DFT results

compound & symmetry & functional & remark & formation energy referenced to the I4̄2m phases of Cu₃AsSe₄ and Au₃AsSe₄ [meV/atom] \\
\hline
Au₂CuAsSe₄ & I4̄2m & HSE06 & doubtful: the cell and its end members may not have kept one structure & 18.97 \\
AuCu₂AsSe₄ & I4̄2m & MACE-MPA-0 (machine-learned potential) & doubtful: the cell and its end members may not have kept one structure & -0.957 \\